Simulation summary

Q: What does r2SCAN meta-GGA give for La5Pb3 (P63/mcm)?
A: The resistivity–mean free path product along the worst axis is 144 ×10⁻¹⁶ Ω m² and the degree of transport spin polarisation is 85 %.

Q: What does r2SCAN meta-GGA give for Zr5S4 (I4/m)?
A: The resistivity–mean free path product along the worst axis is 25.0 ×10⁻¹⁶ Ω m².

Task: estimate the r2SCAN meta-GGA result for Ti4NbNi4P4 (I4/m).
Answer: resistivity–mean free path product along the worst axis 17.3 ×10⁻¹⁶ Ω m²

Q: What does r2SCAN meta-GGA give for monoclinic Ba₃Cu₂Ge₄ (C2/m)?
A: The resistivity–mean free path product along the worst axis is 46.2 ×10⁻¹⁶ Ω m².

Task: estimate the r2SCAN meta-GGA result for ZrFeB4 (Cmmm).
Answer: resistivity–mean free path product along the worst axis 42.4 ×10⁻¹⁶ Ω m²

Q: What does r2SCAN meta-GGA give for Ca2Pt3Al4Ge (P-4m2)?
A: The resistivity–mean free path product along the worst axis is 36.5 ×10⁻¹⁶ Ω m².

Q: What does r2SCAN meta-GGA give for orthorhombic WNi₅Pt₆ (Immm)?
A: The resistivity–mean free path product along the worst axis is 22.4 ×10⁻¹⁶ Ω m² and the degree of transport spin polarisation is 11 %.

Q: What does r2SCAN meta-GGA give for La6CoRh (R-3)?
A: The resistivity–mean free path product along the worst axis is 25.3 ×10⁻¹⁶ Ω m².

Task: estimate the r2SCAN meta-GGA result for orthorhombic LuCu₄Al (Cmmm).
Answer: resistivity–mean free path product along the worst axis 10.8 ×10⁻¹⁶ Ω m²

Q: What does r2SCAN meta-GGA give for tetragonal PdPt₅Bi (P4/mmm)?
A: The resistivity–mean free path product along the worst axis is 12.5 ×10⁻¹⁶ Ω m².

Q: What does r2SCAN meta-GGA give for IrB3 (P63/mmc)?
A: The resistivity–mean free path product along the worst axis is 12.2 ×10⁻¹⁶ Ω m².

Q: What does r2SCAN meta-GGA give for hexagonal VCoIr (P6₃/mmc)?
A: The resistivity–mean free path product along the worst axis is 32.0 ×10⁻¹⁶ Ω m².